- rutile SnO2 (P42/mnm), Si on Sn's site, charge +1, spin 1/2, about C2v symmetry, nucleus: Sn with 6 O at 2.06 to 2.11 Å, 4.85 Å from the atom with the most spin: r²SCAN on HSE06 geometries net spin on the atom (in its Voronoi cell) -0.001 electrons
- hexagonal La2O3 (P-3m1), F on O's site, charge 0, spin 1/2, on the O site with 6 La at a mean 2.73 Å, about C3v symmetry, nucleus: La with 7 O at 2.33 to 2.75 Å, 3.86 Å from the atom with the most spin, mean of 3 alike: PBEsol on HSE06 geometries (remark: this charge is never the stable one; the defect's images may have set the spin's place) net spin on the atom (in its Voronoi cell) 0.009 electrons
- diamond cubic Si (Fd-3m), Cu on Si's site, charge -2, spin 1/2, about Cs symmetry, nucleus: Si with 4 Si at 2.36 to 2.37 Å, 2.37 Å from the atom with the most spin, mean of 2 alike: r²SCAN on HSE06 geometries net spin on the atom (in its Voronoi cell) 0.026 electrons
- HfO2 (Pca21), F on O's site, charge 0, spin 1/2, on the O site with 3 Hf at a mean 2.10 Å, about C1 symmetry, nucleus: Hf with 6 O at 2.06 to 2.38 Å and 1 F at 2.19 Å, with the most spin: PBEsol on HSE06 geometries (remark: this charge is never the stable one; the electron may be partly the host's own) net spin on the atom (in its Voronoi cell) 0.233 electrons